Calculated properties

Cd6OS5 in P-4m2 by derived from HSE06 and from an estimate of the branch point (r2SCAN+rVV10) → EBP − E_CBM (shifted) -0.01 eV
wurtzite cadmium sulfide by derived from HSE06 and from an estimate of the branch point (r2SCAN+rVV10) → EBP − E_CBM (shifted) -0.46 eV